Formula	Symmetry	Case	Theory	Lattice constant a [Å]	Lattice constant c [Å]	Density [g/cm³]	Mean distance to the nearest neighbour [Å]	Shortest distance from Te to its first shell of neighbours [Å]	Longest distance from Te to its first shell of neighbours [Å]
WMo3Se2Te6	P3m1	-2.4% biaxial strain in the (0001) plane	r²SCAN+rVV10	3.397	28.18	8.225	2.647	2.696	2.704